With HSE06 on r²SCAN+rVV10 geometries, we obtain for the ferroelectric orthorhombic phase of ZrO2 with 12.5% Ge on cation sites, the dopants in a cluster of adjacent sites (Zr28Ge4O64 cell at its equilibrium lattice parameters) (remark: not checked against measurements) a calculated energy band gap (counting any defect levels) of 5.3 eV. Calculations on Hf0.5Zr0.5O2:Y (Pca2₁, 6.25% cation-site substitution, 1.56% of O sites vacant for charge balance) ((001) thin film, in-plane biaxial strain +1%, one Hf15Zr15Y2O63 quasirandom supercell, homogeneous ferroelectric switching along the polar/spacer layer-exchange path) with HSE06 on r²SCAN+rVV10 geometries yield a calculated energy band gap (at the transition state) of 4.9 eV.